Compound; Space group; Functional; Formation energy per atom [eV/atom]; measured
ZrCuAl2; P4/mmm; PET-OMat-S (machine-learned potential); -0.43; -
chalcopyrite CdGeP2; I-42d; PET-OMAD-S (machine-learned potential); -0.10; formation enthalpy -97.2 kJ/mol